First-principles data

DFT (r2SCAN) gives Ca2MgPd3As4 (P-4m2) a reflectance at a wavelength of 450 nm of 32 %, a reflectance at a wavelength of 550 nm of 31 %, a reflectance at a wavelength of 633 nm of 42 % and a reflectance at a wavelength of 650 nm of 46 %.
DFT (r2SCAN) gives CaScPd2 (P4/mmm) a reflectance at a wavelength of 450 nm of 40 %, a reflectance at a wavelength of 550 nm of 50 %, a reflectance at a wavelength of 633 nm of 65 % and a reflectance at a wavelength of 650 nm of 68 %.